Mo vacancy near the interface of h-BN on monolayer MoS2, interface 2, 3.1 Å into the single-layer MoS2, bonded to 6 S
functional: HSE06+D3(BJ)
remark: one site in one model; the carrier is trapped on other atoms nearby
M_tot (spin) for charge state -3: 1 Bohr magnetons
d_min(S–S) across the vacancy, q = -3: 2.02 Å
peak single-atom spin from Hirshfeld population analysis, on Mo, in the -3 charge state: 0.32 Bohr magnetons

interstitial H near the SiO2/4H-SiC interfaces on both polar faces, 4.6 Å into the 4H-SiC from interface 1, the Si face, (0001), of 4H-SiC against SiO2, bonded to 1 C + 1 Si at charge +1, bonded to 3 Si at charge -1
functional: hybrid DFT (HSE06)
remark: one site in one model
M_tot (spin) for charge state 0: 1 Bohr magnetons
distance from the H atom to its nearest bonded neighbor, C, in the 0 charge state: 1.091 Å
intrinsic atomic orbital charge, H atom, q = 0: 0.12 e
peak single-atom spin from Hirshfeld population analysis, on Si, in the 0 charge state: 0.28 Bohr magnetons

vacant O site near the boundary between non-crystalline Al2O3 and non-crystalline InGa3Zn2O8, site with 2 Ga and 2 Zn neighbors in amorphous InGa3Zn2O8, 5.0 Å away from interface 1
functional: hybrid DFT (HSE06)
remark: one site in one model
M_tot (spin) for charge state 0: 0.00 Bohr magnetons
shortest Ga-Zn distance across the vacancy in charge state 0: 2.61 Å

O vacancy near an interface of the HfO2/SiO2/Si(001) stack, 0.1 Å into the amorphous HfO2 from interface 2, the first interface of SiO2 with HfO2, at a site bonded to 2 Hf + 1 Si
functional: hybrid DFT (HSE06)
remark: one site in one model; the defect moves or rebonds away from this site
M_tot (spin) for charge state +2: 0.00 Bohr magnetons
shortest Si-Hf distance across the vacancy in charge state +2: 3.40 Å